EV93 gives BaCaAl4O8 (Pm) (biaxial ε∥ = -1.5%, (100) plane) a median optical transition energy of 11.89 eV.
r2SCAN gives Ag4TeSeS6 (P1) a median optical transition energy of 4.389 eV.